r2SCAN+rVV10 run on Fm-3m LaS(100) on Pmna PdP2O6(010) finished: shortest interfacial contact distance = 2.32 Å
r2SCAN+rVV10 run on P4/mmm FePt(100) on Pnma SrTa2O6(100) finished: shortest interfacial contact distance = 2.12 Å, interface dipole barrier = 0.812 eV
r2SCAN+rVV10 run on NiSb2(110) on AlGaAs2(112) [zincblende (110)] finished: shortest interfacial contact distance = 2.40 Å, interface dipole barrier = -0.0146 eV
r2SCAN+rVV10 run on Ba3In2O6(001) on Cu2O(110) finished: shortest interfacial contact distance = 1.78 Å
r2SCAN+rVV10 run on TiN(100) on InGaO3(11-20) finished: shortest interfacial contact distance = 1.82 Å, interface dipole barrier = -1.03 eV
r2SCAN+rVV10 run on Fm-3m ZrN(100) on P63mc GaN(10-10) finished: shortest interfacial contact distance = 2.12 Å, interface dipole barrier = -2.62 eV
r2SCAN+rVV10 run on FePt(100) on hexagonal BN(0001) finished: shortest interfacial contact distance = 2.54 Å, interface dipole barrier = 1.58 eV
r2SCAN+rVV10 run on P4/nmm SrTiN2(001) on R-3c LaAlO3(01-12) finished: shortest interfacial contact distance = 2.34 Å